Calculated properties

With r2SCAN+rVV10, we obtain for BF3 adsorbed on bare β-Ga2O3(010) (coverage 0.73 per nm², intact) (remark: not checked against measurements; the surface is metastable, as it has a lower form) an E_slab+ads − E_slab − E_ads,free of -2.54 eV.
With r2SCAN meta-GGA, we obtain for C on N's site in α-Si3N4 in P31c (on the 2a site with 3 Si neighbours at a mean 1.73 Å) a no. of unpaired e⁻ (charge +1) of 0.0, a no. of unpaired e⁻ (charge 0) of 1, a no. of unpaired e⁻ (charge -1) of 0.0 and a μ_C in the PAW sphere at defect charge state q = 0 of 0.39 μ_B.
With LAK + Landauer transport, we obtain for F at the Σ5 (310)[001] symmetric tilt grain boundary in fcc Cu (substituting for Cu, 4.95 solute atoms per nm²) (remark: the same calculation in r2SCAN missed its lab check on pure metals' clean boundaries; the solute changed the boundary's structure) a RA_doped − RA_clean of 0.604 fΩ m², a RA product of 0.761 fΩ m², a mean electron reflectance of 46.4 % and a Landauer–Büttiker conductance per unit area of 0.6105 ×10¹⁵ S/m².
Calculations on the gas-phase dissociative ionization e⁻ + Si(vinyl)4 → Si(vinyl)3 + C2H3⁺ + 2 e⁻ with ωB97M-V//ωB97X-D3(BJ) (remark: not checked against measurements) yield a 0 K thermochemical limit for the reaction of 12.61 eV.
Calculations on the reaction SiC* → C* + Si* on Co/Si-terminated CoSi(100) with RPBE//rev-vdW-DF2 yield a forward barrier Ea,fwd, referenced to the adsorbed reactant of 0.90 eV.
Calculations on a Zn atom (bonded to 4 O at 1.91 to 2.06 Å) in amorphous InZnO_x (In/Zn = 1/3) (no defects, quench #1) with r2SCAN meta-GGA (remark: such values missed their lab check; a learned potential made the glass) yield a ⁶⁷Zn quadrupole coupling C_Q (eQV_zz/h) of -21.6 MHz and an EFG tensor asymmetry of 0.83.
With BEEF-vdW on rescaled rev-vdW-DF2 geometries, we obtain for P in place of one Si atom 4.5 Å below the Si-terminated hexagonal MoSi2(10-11) surface (remark: the same calculation in rev-vdW-DF2 missed its lab check on pure metals) a P-on-Si defect formation energy E_f (chemical potentials: gas-phase PH3 − 3/2 H2 for P, elemental solid for Si) of 0.14 eV.
With PBEsol ΔSCF on r2SCAN+rVV10 geometries, we obtain for a surface O atom (bonded to H and 2 Al; donating an H bond to O; 2.6 Å below the adsorbate-free surface's top heavy atom) beside intact adsorbed HfBr4 on amorphous Al2O3 with 7.2 OH per nm² (coverage 0.90 per nm²) (remark: its lab check passed, but had no case like this; one small patch, and a learned potential made the glass; the surface is metastable, as it has a lower form; a bond of the surface opens) a BE(O 1s) relative to E_vac of the surface prior to adsorption (single-line experimental calibration) of 537.71 eV and an O 1s core-level shift with respect to the substrate line of 1.67 eV.
Calculations on an O atom (bonded to 2 In and 1 Ga; 3.17 Å from the defect) at an O vacancy holding one H (charge +1; as H on metal; the missing O was bonded to 2 In and 1 Ga; nearest metals Ga at 1.9 Å, In at 2.0 Å, In at 2.1 Å, Ga at 3.4 Å and In at 3.6 Å) in amorphous InGaO_x (In/Ga = 2/1) with r2SCAN meta-GGA (remark: not checked against measurements; a learned potential made the glass; without the cell's charged background, about 0.2 eV higher per unit of positive charge; with the core hole its sign may differ) yield an initial-state O 1s core-level binding energy shift relative to the O average in the defect-free film of 0.45 eV and an initial-state oxygen 1s core-electron binding energy minus that of the same atom without the defect of 0.13 eV.
Calculations on CrB-type niobium monoboride in Cmcm, #63 with GGA-PBEsol (remark: not checked against measurements) yield a resistivity–mean free path product for transport along a, constant-λ approximation of 18.5 ×10⁻¹⁶ Ω m², a resistivity–mean free path product for transport along b, constant-λ approximation of 12.6 ×10⁻¹⁶ Ω m², a resistivity–mean free path product for transport along c, constant-λ approximation of 12.3 ×10⁻¹⁶ Ω m² and a direction-averaged ρ₀λ product (constant mean free path approximation) of 14.0 ×10⁻¹⁶ Ω m².
With DFT-LDA, we obtain for wurtzite AlN with Zn on 16.7% of the cation sites and Hf on 16.7% of the cation sites ((0001) film at -3% biaxial strain, one quasi-random Al32Zn8Hf8N48 cell) (remark: the same calculation in r2SCAN+rVV10 missed its lab check) a basal-plane high-frequency permittivity ε∞,11, 3 ∥ c of 5.51 and a high-frequency relative permittivity ε∞ along c of 5.77.
Calculations on Au on C's site in 3C-SiC in F-43m (charge +3, no free-carrier scattering, 1e20 defects/cm³) with PBEsol (partly with r2SCAN force constants) + T-matrix and Boltzmann transport (remark: the same calculation in r2SCAN missed its lab check on dopants that give free carriers; the defect's scattering is probably a little low; from a small supercell, whose images affect the defect strongly) yield a lattice thermal conductivity (T = 300 K, boundary mean free path Λb = 20 nm) of 28.5 W m⁻¹ K⁻¹, a lattice thermal conductivity (T = 300 K, boundary mean free path Λb = 100 nm) of 62.0 W m⁻¹ K⁻¹ and a lattice thermal conductivity (T = 300 K, boundary mean free path Λb = 1000 nm) of 102 W m⁻¹ K⁻¹.
Calculations on an adsorbed layer of CN on Si-terminated Mo5Si3(110) (supercell area of 1.01 nm²) with RPBE//rev-vdW-DF2 (remark: not checked against measurements; the surface itself rearranges; at best metastable in rev-vdW-DF2; may be far too high, as forms that rebuild the surface were set aside) yield an average formation energy ΔE_form per adsorbed species at 13.9 adsorbates/nm², with gaseous CH4, NH3 and H2 as references of 3.69 eV and an average formation energy ΔE_form per adsorbed species at 14.9 adsorbates/nm², with gaseous CH4, NH3 and H2 as references of 3.89 eV.
With LAK on r2SCAN geometries, we obtain for an O atom (bonded to 3 In at 2.01 to 2.13 Å) in amorphous InZnO_x (In/Zn = 5/1) (no defects, quench #1) (remark: such values missed their lab check; a learned potential made the glass) a ¹⁷O NMR quadrupolar coupling parameter C_Q of 5.32 MHz.
With rev-vdW-DF2//r2SCAN+rVV10, we obtain for the etch step (*CH2)SiF2(CH3) + HF(g) → *CH3 + SiF3(CH3)(g) (HF breaking the last Si-C back bond) on (101)-oriented α-cristobalite SiO2 with 4.9 single surface silanol groups per square nanometer (cell area 1.63 nm²) (remark: not checked against measurements) a pre-reaction adsorption energy (negative = favorable) of -0.56 eV, an overall reaction energy (isolated reactants to isolated products) of -1.10 eV, a ΔE (separated reactants → adsorbed products) of -1.44 eV and a desorption energy E_des of the volatile product of 0.33 eV.
With rev-vdW-DF2, we obtain for the reaction cyclo[C(CH2CH3)(SiI3)CHCHCHCH]* → cyclo[C(CH2CH3)(SiI2)CHCHCHCH]* + I* on Si-terminated CoSi2(111) (remark: not checked against measurements) a ΔEr (each adsorbed species calculated separately) of -1.49 eV.